Simulation summary

compound; symmetry; case; theory; remark; formation energy [eV]
tetragonal Zr3ZnIn2; #123; V_Zn^{0}, 24-atom host supercell, chemical potentials taken from the elemental phases; optPBE-vdW; doubtful: it includes the strain energy of another functional's geometry; 1.9